Computed values

At the r²SCAN+rVV10 level, the (111) face of As1 Ni2 (Fm-3m) (12.5 Å thick film) shows a work function of 4.9 eV. At the r2SCAN level, the (001) face of Cu1 Ni2 Ti1 (Pmmn) (8.7 Å thick film) shows a work function of 4.2 eV. At the PBEsol level, the (100) surface of NaNiO2 (Pmmn) (7.0 Å film) (remark: doubtful) shows a work function of 4.2 eV. At the SCAN+rVV10 level, the (001) face of Cu1 Ni1 Te1 (P4/nmm) (11.5 Å thick film) shows a work function of 4.3 eV. At the vdW-DF-cx level, the (001) face of Co1 Ni5 (P2/m) (6.0 Å thick film) shows a work function of 5.0 eV. According to r²SCAN+rVV10, an atomically thin sheet of Cr1 Se8 V3 (R-3m) (2 monolayers) has a work function of 5.6 eV. According to GAM, a (100) film of Sc2Ni6Si (about 8 Å thick (on the ordered crystal's own axes)) has a work function of 3.8 eV. According to PBEsol, the (11-20) face of As1 Au1 N2 V4 (P-6m2) (6.0 Å thick film) has a work function of 4.3 eV. According to PBEsol, the (010) face of Ag2 Si1 Te3 (Imm2) (12.9 Å thick film) has a work function of 4.7 eV. According to vdW-DF3-opt1, the (110) face of Al1 Cu1 Pt1 (F-43m) (6.1 Å thick film) has a work function of 4.8 eV. At the PBEsol level, the (001) surface of V11Co (Immm) (6.1 Å film) shows a work function of 4.9 eV. According to r2SCAN, a (100)-oriented film of Pd2 Zn2 Zr1 (approximately 11 Å thick, indexed in the unit cell of the ordered structure) has a work function of 4.5 eV. According to r²SCAN+SOC, the (110) face of Cu2 Pd1 Pt1 (Fm-3m) (10.5 Å thick film) has a work function of 5.2 eV. At the LDA level, the (001) face of MnP-type RhGe (12.9 Å thick film) shows a work function of 4.8 eV. At the HSE06 level, the (001) surface of HfNb2Ge (Cmcm) (4.1 Å film) shows a work function of 4.1 eV. At the HSE06+D3(BJ) level, a sheet of TaFeTe2 (P3m1) (2 layers) (remark: doubtful: the cells may be in different spin or electronic states, so their differences needn't come from the stated change) shows a work function of 4.0 eV. According to EV93, the (101) face of Cu1 La4 Mg1 (P4/mmm) (10.6 Å thick film) has a work function of 2.5 eV. At the HSE12 level, a (0001)-oriented film of Ni3 Ta1 (thickness ≈ 13 Å, Cu substituted for the outermost Ni) shows a work function of 4.7 eV. According to r2SCAN, a (100)-oriented film of Ag1 F5 K1 (approximately 13 Å thick, indexed in the unit cell of the ordered structure) has a work function of 8.8 eV. According to r2SCAN, the (110) face of Al1 Ga4 Ni5 (P4/mmm) (6.1 Å thick film) has a work function of 4.8 eV. At the PBEsol level, the (100) face of In1 Mg3 Zn1 (C2/m) (10.0 Å thick film) shows a work function of 3.5 eV. According to rMS-RPBEl, the (10-10) face of Ca2 Hf1 Ir3 (P63/mmc) (14.7 Å thick film) has a work function of 3.0 eV. According to PBEsol, the (110) surface of RuFeIrSi (F-43m) (4.2 Å film) has a work function of 5.0 eV. According to r2SCAN, the (11-20) face of Co3 Fe1 Ni2 (P3m1) (3.7 Å thick film) has a work function of 4.2 eV.